{"formula": "SrCaTiSnO6", "sg": "Pmm2", "xc": "r2SCAN", "remark": "doubtful", "directionally averaged hole effective mass (harmonic mean) [m₀]": 1.246}